First-principles data

With DFT-HSE06, we obtain for the La–Sc complex (LaZr–ScZr) in monoclinic ZrO2 in P21/c (charge -1, spin 1/2, about C1 symmetry, nucleus: Zr with 7 O at 2.06 to 2.23 Å, 3.11 Å from the atom with the most spin) (remark: this charge is never the stable one; the isotropic part is numerically unsure by about 3 MHz; the isotropic part lacks core polarization) an isotropic ⁹¹Zr hyperfine coupling a of 5.12 MHz. Calculations on the P–H complex (P(Si)–H(i)) in zircon-type ZrSiO4 (charge -1, spin 1/2, about C1 symmetry, nucleus: Zr with 8 O at 2.20 to 2.36 Å, with the most spin) with PBEsol on HSE06 geometries (remark: hardly checked against measurements for such a metal; this charge is never the stable one; much of the isotropic part may be the PAW potential's error; the isotropic part is numerically unsure by about 3 MHz; the orbital term is left out, and may be large; the isotropic part lacks core polarization) yield an isotropic ⁹¹Zr hyperfine coupling a of 87.9 MHz. With DD-PBE0 on HSE06 geometries, we obtain for the S–Zr complex (SN–ZrAl) in AlN (charge 0, spin 1, about C3v symmetry, nucleus: Zr with 4 N at 2.12 to 2.46 Å and 1 S at 2.43 Å, part of the defect and with the most spin) (remark: hardly checked against measurements for such a metal; much of the isotropic part may be the PAW potential's error; the isotropic part is numerically unsure by about 3 MHz; the orbital term is left out, and may be large; the isotropic part lacks core polarization) an isotropic ⁹¹Zr hyperfine coupling a of 79.4 MHz. Calculations on the Sc–Y complex (ScHf–YZr) in ordered Hf0.5Zr0.5O2 in Pc (polar orthorhombic phase, Hf and Zr in alternate (001) planes, charge -1, spin 1/2, about C1 symmetry, nucleus: Zr with 7 O at 1.99 to 2.27 Å, 3.13 Å from the atom with the most spin) with DFT-HSE06 (remark: this charge is never the stable one; the isotropic part is numerically unsure by about 3 MHz; the isotropic part lacks core polarization) yield an isotropic ⁹¹Zr hyperfine coupling a of 2.34 MHz.